Calculated properties

With harmonic transition-state theory on rev-vdW-DF2, we obtain for the bond-breaking step HCOOH* → COOH* + hydrogen adatom on molybdenum (110) with a preadsorbed CO density of 10.7 nm⁻² (A = 1.12 nm²) (remark: this method missed its lab check on clean surfaces' barriers; the barrier may be too high, as the path starts above the reactants' lowest state; any barrier to entering the layer is left out) a log10 γ (reaction probability per gas-phase collision with the surface, no blocking by the layer, 300 °C) of -5.5. Calculations on the reaction Ir(EtCp)(cod)* → Ir(EtCp)* + cod* on Ir(211) precovered with 7.7 O per nm² (1.82 nm² cell, cod: 1,5-cyclooctadiene) with harmonic transition-state theory on RPBE//rev-vdW-DF2 (remark: any barrier to entering the layer is left out; may be too fast, as any rise to the separated fragments isn't counted) yield a log10 γ (reaction probability per gas-phase collision with the surface, no blocking by the layer, 300 °C) of -16.3. Calculations on the reaction AlH3(N(CH3)3)* → AlH2(N(CH3)3)* + H* on Ru(0001) precovered with 1.3 hfac per nm² (1.59 nm² cell, hfac: hexafluoroacetylacetonate) with harmonic transition-state theory on optB88-vdW//rev-vdW-DF2 (remark: the same calculation in rev-vdW-DF2 missed its lab check on clean surfaces' barriers; may be too fast, as any rise to the separated fragments isn't counted) yield a log10 γ (reaction probability per gas-phase collision with the surface, no blocking by the layer, 300 °C) of 0.0. Calculations on HCHO* → HCO* + H* on acac-precovered Rh(111) (1.9 acac/nm²) (1.57 nm² cell, acac: acetylacetonate) with harmonic transition-state theory on optB88-vdW//rev-vdW-DF2 (remark: the same calculation in rev-vdW-DF2 missed its lab check on clean surfaces' barriers; any barrier to entering the layer is left out) yield a log10 γ (reaction probability per gas-phase collision with the surface, no blocking by the layer, 300 °C) of 0.0. With harmonic transition-state theory on RPBE//rev-vdW-DF2, we obtain for the reaction Co(CO)4* → Co(CO)3* + CO* on Co/Si-terminated CoSi(100) precovered with 12.8 H per nm² (1.17 nm² cell) (remark: may be too fast, as any rise to the separated fragments isn't counted; further bonds break past the saddle) a log10 γ (reaction probability per gas-phase collision with the surface, no blocking by the layer, 300 °C) of -11.1. With harmonic transition-state theory on rev-vdW-DF2, we obtain for the reaction Mo(C6H6)2* → Mo(cyclo[CCHCHCHCHCH])(C6H6)* + H* on Si-terminated tetragonal MoSi2(112) precovered with 4.8 H per nm² (A = 1.65 nm²) (remark: this method missed its lab check on clean surfaces' barriers; the surface itself rearranges; any barrier to entering the layer is left out; may be too fast, as any rise to the separated fragments isn't counted) a log10 γ (reaction probability per gas-phase collision with the surface, no blocking by the layer, 300 °C) of -4.8. Calculations on the reaction SiH3N(CH3)2* → N(CH3)2* + SiH3* on Ni-terminated δ-Ni2Si(100) (axes b < a < c) precovered with 5.7 Cl per nm² (A = 1.05 nm²) with harmonic transition-state theory on r2SCAN+rVV10//rev-vdW-DF2 (remark: the same calculation in rev-vdW-DF2 missed its lab check on clean surfaces' barriers; the layer rearranges into a higher form than its reference, and a lower one may exist; may be too fast, as any rise to the separated fragments isn't counted) yield a log10 γ (reaction probability per gas-phase collision with the surface, no blocking by the layer, 300 °C) of 0.0.